Calculated properties

Calculations on interstitial H in amorphous In2O3 (Fermi level at the conduction band minimum, against ½H2) with HISS (remark: a learned potential made the glass; the activation energy is too high, to judge by measurements) yield a standard deviation over samples of the lowest formation energy plus long-range migration barrier (charge +1) of 0.08 eV.
Calculations on interstitial hydrogen in amorphous indium silicon oxide (In:Si = 5:1) (Fermi level at the conduction band minimum, against ½H2) with DD-PBE0 (remark: a learned potential made the glass; the activation energy is too high, to judge by measurements on In-Ga-Zn oxides) yield a standard deviation over samples of the lowest formation energy plus long-range migration barrier (charge +1) of 0.13 eV.
With HISS, we obtain for interstitial hydrogen in amorphous indium gallium magnesium oxide (In:Ga:Mg = 1:1:1) (Fermi level at the conduction band minimum, against ½H2) (remark: a learned potential made the glass; the activation energy is too high, to judge by measurements on In-Ga-Zn oxides) a standard deviation over samples of the lowest formation energy plus long-range migration barrier (charge +1) of 0.12 eV.